Calculated properties

We ran PBEsol on HSE06 geometries on F on O's site next to P on Si's site in alpha-quartz SiO2 (P3221) (charge -1, spin 1/2, about C1 symmetry, nucleus: O with 2 Si at 1.59 to 1.71 Å, 2.98 Å from the atom with the most spin) (remark: this charge is never the stable one) and found that its isotropic hyperfine parameter a for ¹⁷O is -60.5 MHz, its ¹⁷O anisotropic hfi parameter (A∥ − a)/2 is -2.96 MHz, its ¹⁷O quadrupole coupling constant is -5.37 MHz and its local spin population from Voronoi analysis is 0.029 electrons.